Calculated properties

gas-phase dissociative ionization e⁻ + SnMe3(NHMe) → SnMe3 + NHMe⁺ (rearranged) + 2 e⁻
functional: r²SCAN-D4//ωB97X-D3(BJ)
remark: not checked against measurements
thermodynamic threshold (T = 0 K): 8.88 eV

gas-phase dissociative ionization e⁻ + c-C4H6F2 → C4H5F2 (SMILES FC1(F)[CH]CC1) + H⁺ + 2 e⁻, parent molecule: 1,1-difluorocyclobutane
functional: B2GP-PLYP-D3(BJ)//ωB97X-D3(BJ)
remark: this method's mean absolute error is over its lab check's limit
thermodynamic threshold (T = 0 K): 17.80 eV

dissociative electron attachment to gas-phase CFClBr2 yielding CClBr2⁻ + F
functional: r²SCAN-D4//ωB97X-D3(BJ)
remark: not checked against measurements
thermodynamic threshold (T = 0 K): 2.17 eV

gas-phase dissociative electron attachment e⁻ + ZrCl4(NHMe2) → ZrCl4⁻ + HNMe2
functional: B2GP-PLYP-D3(BJ)//ωB97X-D3(BJ)
remark: not checked against measurements
thermodynamic threshold (T = 0 K): -0.36 eV

reaction FeCl(CO)3(g) + e⁻ → Fe(CO)3⁺(g) + Cl⁻(g) + e⁻
functional: r²SCAN-D4//ωB97X-D3(BJ)
remark: not checked against measurements; a ground state's spin is unsure
thermodynamic threshold (T = 0 K): 7.71 eV

gas-phase dissociative electron attachment e⁻ + MeOH → OCH3 + H⁻, parent molecule: methanol
functional: CCSD(T)//ωB97X-D3(BJ)
remark: not checked against measurements
thermodynamic threshold (T = 0 K): 3.72 eV

ion-pair process e⁻ + InH2(NiPr2)(g) → InH2⁻(g) + NiPr2⁺(g, rearranged) + e⁻
functional: ωB97M-V//ωB97X-D3(BJ)
remark: not checked against measurements
thermodynamic threshold (T = 0 K): 6.42 eV

reaction WH5(g) + e⁻ → WH4(g) + H⁻(g)
functional: r²SCAN-D4//ωB97X-D3(BJ)
remark: not checked against measurements
thermodynamic threshold (T = 0 K): 1.65 eV